DFT results

crystal & space group & theory & lattice thermal conductivity anisotropy ratio κ_max/κ_min at 300 K (BTE, r2SCAN) & lattice thermal conductivity along the least conductive direction at 300 K (BTE, r2SCAN) [W/mK] & mean relative phonon linewidth at 300 K (BTE, r2SCAN) [%] & lattice contribution to the thermal conductivity at 300 K, maximized over direction (Boltzmann equation, r2SCAN functional) [W/mK] & thermal-conductivity-weighted median phonon mean free path at 300 K from r2SCAN BTE calculations [nm] & direction-averaged phonon thermal conductivity of the isotopically pure crystal at 300 K from the Boltzmann transport equation with r2SCAN [W/mK] \\
\hline
tetragonal NaZnAs & P4/nmm, no. 129 & r2SCAN & 1.82 & 1.71 & 2.7 & 3.10 & 8.0 & 2.65 \\
half-Heusler LiAlSi & - & r2SCAN & 1.00 & 20.18 & 0.7 & 20.18 & 34.9 & 20.75 \\